Formula & Symmetry & Case & Functional & Remark & Result \\
\hline
zirconium monosulfide (ZrS) & P4/nmm & (110) in-plane biaxial strain of +1.6% & HSE12s & doubtful & mean Fermi speed 4.918 10⁵ m/s \\
RhNiCuSn & F4̄3m & in the unit cell of RhNiCuGa & PBEsol & - & mean Fermi speed 4.963 10⁵ m/s \\
MgTi₂Zr & P4mm & - & HSE06 & doubtful & mean Fermi speed 2.051 10⁵ m/s \\
L12 PtPd₃ & Pm3̄m & - & LDA & doubtful & mean Fermi speed 2.556 10⁵ m/s \\
MgZr₃ & Pm3̄m & - & AM05 & doubtful & mean Fermi speed 2.063 10⁵ m/s \\
AgRuGa & Pmmm & - & r2SCAN & doubtful & mean Fermi speed 5.715 10⁵ m/s \\
NbW₂Mo & F4̄3m & - & BLYP & - & mean Fermi speed 6.962 10⁵ m/s \\
Hf₂CdC & R3̄m & - & HSE06 & doubtful & mean Fermi speed 5.463 10⁵ m/s \\
Nb2CrRu & Fm-3m & - & HSE06 & doubtful & mean Fermi speed 5.851 10⁵ m/s \\
MgY₂Rh & P4/mmm & - & LDA+SOC & doubtful & mean Fermi speed 3.472 10⁵ m/s \\
L12 TiPd₃ & - & - & AM05 & - & mean Fermi speed 2.040 10⁵ m/s \\
Sc₂InTe & R3m & in the unit cell of Sc₂InSe & HSE06 & doubtful & mean Fermi speed 3.817 10⁵ m/s \\
NiAs-type scandium monotelluride & - & +1% uniaxial deformation along [11̄00] & r2SCAN & doubtful & mean Fermi speed 2.917 10⁵ m/s \\
ScZrRuZn & F4̄3m & - & HSE06 & doubtful & mean Fermi speed 3.958 10⁵ m/s \\
La₂RuSe & R3̄m & - & PBEsol & doubtful & mean Fermi speed 1.905 10⁵ m/s \\
LaCaPtAl & R3m & - & PBEsol & doubtful & mean Fermi speed 2.061 10⁵ m/s \\
Mg₂PtCu & Cmmm & in the unit cell of Mg₂PtPd & LDA & doubtful & mean Fermi speed 8.156 10⁵ m/s \\
WTa & Fd3̄m & in the unit cell of WMo & HSE06 & doubtful & mean Fermi speed 8.085 10⁵ m/s \\
BaPtCuZn & R3m & - & WC & doubtful & mean Fermi speed 4.670 10⁵ m/s \\
ScInAuAl & Pmmm & in the unit cell of ScInGaAl & HSE06 & doubtful & mean Fermi speed 8.398 10⁵ m/s \\
Sc2AuIn & P4/mmm & at 2 GPa & BLYP & doubtful & mean Fermi speed 3.161 10⁵ m/s \\
NiAs-type titanium(II) selenide & - & (112̄0) in-plane biaxial strain of +2% & r²SCAN+rVV10 & doubtful & mean Fermi speed 2.440 10⁵ m/s \\
CdNbNi₂ & P4/mmm & - & vdW-DF-C09 & doubtful & mean Fermi speed 3.747 10⁵ m/s \\
TaPd & P4/nmm & -3% biaxial strain in the (001) plane & r²SCAN+rVV10 & doubtful & mean Fermi speed 4.868 10⁵ m/s \\
Hf2PdGa & Fm-3m & - & r2SCAN & doubtful & mean Fermi speed 2.310 10⁵ m/s \\
ScAgZnAl & F4̄3m & under biaxial strain of +3% in the (001) plane, other dimensions fixed & OFR2 & - & mean Fermi speed 7.808 10⁵ m/s; energy difference ΔE with respect to the unstrained lattice 17.77 meV per atom; average in-plane normal stress (+ tensile, − compressive) 5.451 GPa \\
Al3Y & Pm-3m & on the lattice of Mg3Y & HSE06 & doubtful & mean Fermi speed 4.771 10⁵ m/s \\
YGe₃ & Pm3̄m & - & HSE06 & doubtful & mean Fermi speed 7.716 10⁵ m/s \\
Ti2SiGe & P2/m & - & r²SCAN+SOC & doubtful & mean Fermi speed 3.634 10⁵ m/s \\
InGaTe2 & P4/mmm & at 6 GPa & r²SCAN+rVV10 & doubtful & mean Fermi speed 8.432 10⁵ m/s \\
Hf₂ZnN & R3̄m & (0001) in-plane biaxial strain of +1.2% & r2SCAN & doubtful & mean Fermi speed 5.000 10⁵ m/s \\
Mg2AuRh & P4/mmm & - & r²SCAN+rVV10 & doubtful & mean Fermi speed 6.247 10⁵ m/s \\